Crystal, Case, Functional, Remark, Segregation energy from the ninth atomic layer to the fourth atomic layer (under a dimer row) (negative if favourable) [eV]
clean 2×1 two-atomic-layer Ge film on Si(001), "neutral S atom on Si's site, A = 2.36 nm² per surface cell", rev-vdW-DF2//r2SCAN+rVV10, r2SCAN+rVV10 missed its lab check; includes a rearrangement of the surface; may include the trapping of the dopant's carrier, -1.27
clean silicon (001) 2×1 surface under an equibiaxial in-plane strain of −1.5%, "neutral S atom on Si's site, A = 2.29 nm² per surface cell", r2SCAN+rVV10, this method missed its lab check; includes a rearrangement of the surface; may include the trapping of the dopant's carrier, -1.72